DFT results

We ran PBEsol on a slab cut parallel to the (010) plane of Pt2GeSi (about 12 Å thick (on the ordered crystal's own axes), with Pd for the outermost Ge) and found that its mean distance to the nearest neighbour is 2.376 Å, its height between the outermost atoms is 10.51 Å and its distance from a replaced site to the nearest atom of the rest of the film is 2.415 Å.
When the (100) surface of SnGeO4 (space group Cmmm) (13.1 Å film) is calculated with PBE, the mean distance to the nearest neighbour is 1.929 Å, the distance between the film's outermost nuclei is 12.69 Å and the shortest distance between two atoms is 1.826 Å.
When a (001)-oriented orthorhombic MnP surface (8.8 Å film) is calculated with PBE, the mean distance to the nearest neighbour is 2.274 Å, the distance between the film's outermost nuclei is 8.008 Å and the shortest distance between two atoms is 2.236 Å.
When a (010)-oriented SnSi4C2Ge3 surface (space group #8) (5.5 Å film) is calculated with PBEsol, the mean distance to the nearest neighbour is 2.046 Å, the distance between the film's outermost nuclei is 4.699 Å and the shortest distance between two atoms is 1.773 Å.
We ran PBEsol on the (11-20) surface of TaNb3C4 (space group R-3m) (6.3 Å film) and found that its mean distance to the nearest neighbour is 2.115 Å, its distance between the film's outermost nuclei is 4.702 Å and its shortest distance between two atoms is 2.063 Å.
We ran PBEsol on a slab cut parallel to the (001) plane of FeCo3 (about 8 Å thick ({111} on the underlying cubic axes), with Mn for the outermost Fe) and found that its mean distance to the nearest neighbour is 2.432 Å, its height between the outermost atoms is 6.201 Å and its distance from a replaced site to the nearest atom of the rest of the film is 2.459 Å.
When the (11-20) surface of Ga2AlSb3 (space group P3m1) (8.8 Å film) is calculated with r²SCAN, the mean distance to the nearest neighbour is 2.649 Å, the distance between the film's outermost nuclei is 7.155 Å and the shortest distance between two atoms is 2.632 Å.
We ran PBEsol on a (100)-oriented HfWTe8 surface (space group #89) (19.4 Å film) and found that its mean distance to the nearest neighbour is 2.833 Å, its distance between the film's outermost nuclei is 17.12 Å and its shortest distance between two atoms is 2.805 Å.
We ran r²SCAN on the (11-20) surface of GaAlP2 (space group P3m1) (7.7 Å film) and found that its mean distance to the nearest neighbour is 2.317 Å, its distance between the film's outermost nuclei is 6.137 Å and its shortest distance between two atoms is 2.291 Å.
When a sheet of GeC (space group P63/mmc) (2 layers) is calculated with rev-vdW-DF2, the mean distance to the nearest neighbour is 1.865 Å, the height between the outermost atoms is 3.631 Å and the mean spacing of the layers is 3.608 Å.
We ran PBEsol on the (11-20) surface plane of geikielite (MgTiO3) (space group #148) (7.6 Å film) and found that its mean distance to the nearest neighbour is 1.879 Å, its distance between the film's outermost nuclei is 6.906 Å and its shortest distance between two atoms is 1.742 Å.
When a (110)-oriented Mg2CdZnO4 surface (space group #99) (4.4 Å film) is calculated with PBE, the mean distance to the nearest neighbour is 2.099 Å, the distance between the film's outermost nuclei is 2.478 Å and the shortest distance between two atoms is 2.050 Å.
When a (110)-oriented LiPd2Sb surface (space group #225) (6.8 Å film) is calculated with PBE, the mean distance to the nearest neighbour is 2.653 Å, the distance between the film's outermost nuclei is 4.696 Å and the shortest distance between two atoms is 2.525 Å.
When the (100) surface plane of rutile (TiO2) (13.9 Å film) is calculated with PBE, the mean distance to the nearest neighbour is 1.876 Å, the distance between the film's outermost nuclei is 13.59 Å and the shortest distance between two atoms is 1.839 Å.
We ran PBEsol on a (11-20)-oriented Mg4GaBi surface (space group #166) (9.3 Å film) and found that its mean distance to the nearest neighbour is 2.728 Å, its distance between the film's outermost nuclei is 7.631 Å and its shortest distance between two atoms is 2.604 Å.
When an ultrathin sheet of BiInSb2Te6 (space group #8) (1 layer) is calculated with PBE+D3(BJ), the mean distance to the nearest neighbour is 2.997 Å, the height between the outermost atoms is 7.416 Å, the lattice constant a is 4.276 Å and the lattice constant b is 7.374 Å.
We ran PBE+D3(BJ) on an ultrathin sheet of SnPt3S2Se6 (space group #10) (1 layer) and found that its mean distance to the nearest neighbour is 2.480 Å, its height between the outermost atoms is 3.128 Å, its lattice constant a is 3.689 Å and its lattice constant b is 12.73 Å.
When the (110) surface of Pb6S3SeTe2 (space group P2/m) (11.5 Å film) is calculated with PBE, the mean distance to the nearest neighbour is 2.870 Å, the distance between the film's outermost nuclei is 10.72 Å and the shortest distance between two atoms is 2.663 Å.
When the (11-20) surface of MoCoNiSi3 (space group R3m) (7.5 Å film) is calculated with PBEsol, the mean distance to the nearest neighbour is 2.292 Å, the distance between the film's outermost nuclei is 5.785 Å and the shortest distance between two atoms is 2.240 Å.
We ran PBE+D3(BJ) on a sheet of CaAsTe3 (space group R-3) (1 layer) and found that its mean distance to the nearest neighbour is 2.698 Å, its height between the outermost atoms is 3.875 Å and its lattice constant a is 7.289 Å.
When a (11-20)-oriented YCuTe2 surface (space group #156) (4.3 Å film) is calculated with PBEsol, the mean distance to the nearest neighbour is 2.622 Å, the distance between the film's outermost nuclei is 2.914 Å and the shortest distance between two atoms is 2.521 Å.
When a (100)-oriented GaAl4As5 surface (space group #82) (4.5 Å film) is calculated with PBEsol, the mean distance to the nearest neighbour is 2.585 Å, the distance between the film's outermost nuclei is 3.866 Å and the shortest distance between two atoms is 2.575 Å.
When a (11-20)-oriented HgCdSTe surface (space group #160) (4.4 Å film) is calculated with PBEsol, the mean distance to the nearest neighbour is 2.536 Å, the distance between the film's outermost nuclei is 3.070 Å and the shortest distance between two atoms is 2.447 Å.
When a (10-10)-oriented hexagonal Laves phase TaCr2 surface (8.4 Å film) is calculated with PBEsol (remark: doubtful), the mean distance to the nearest neighbour is 2.448 Å, the distance between the film's outermost nuclei is 6.933 Å and the shortest distance between two atoms is 2.209 Å.
We ran rev-vdW-DF2 on an ultrathin sheet of Ge2SeTe (space group #11) (2 layers) and found that its mean distance to the nearest neighbour is 2.681 Å and its height between the outermost atoms is 20.57 Å.
We ran PBEsol on a (110)-oriented Fe2CoNi surface (space group #123) (8.1 Å film) and found that its mean distance to the nearest neighbour is 2.384 Å, its distance between the film's outermost nuclei is 6.319 Å and its shortest distance between two atoms is 2.363 Å.
When the (111) surface of Cu (space group Fm-3m) (10.3 Å film) is calculated with PBEsol, the mean distance to the nearest neighbour is 2.519 Å, the distance between the film's outermost nuclei is 8.218 Å and the shortest distance between two atoms is 2.519 Å.
We ran r²SCAN on a (110)-oriented zinc-blende InSb surface (space group #216) (11.6 Å film) and found that its mean distance to the nearest neighbour is 2.825 Å, its distance between the film's outermost nuclei is 9.817 Å and its shortest distance between two atoms is 2.806 Å.
We ran PBE on a (11-20)-oriented InAl3P4 surface (space group #156) (4.0 Å film) and found that its mean distance to the nearest neighbour is 2.339 Å, its distance between the film's outermost nuclei is 2.688 Å and its shortest distance between two atoms is 2.309 Å.
We ran PBEsol on a (110)-oriented AlInGaPSb2 surface (space group #20) (17.2 Å film) and found that its mean distance to the nearest neighbour is 2.557 Å, its distance between the film's outermost nuclei is 15.79 Å and its shortest distance between two atoms is 2.381 Å.
When the (001) surface of clinopyroxene MgGeO3 (space group C2/c) (5.1 Å film) is calculated with PBEsol, the mean distance to the nearest neighbour is 1.786 Å, the distance between the film's outermost nuclei is 4.406 Å and the shortest distance between two atoms is 1.681 Å.
We ran PBEsol on a (010)-oriented TiPtCuAl3 surface (space group #38) (5.5 Å film) and found that its mean distance to the nearest neighbour is 2.597 Å, its distance between the film's outermost nuclei is 3.952 Å and its shortest distance between two atoms is 2.507 Å.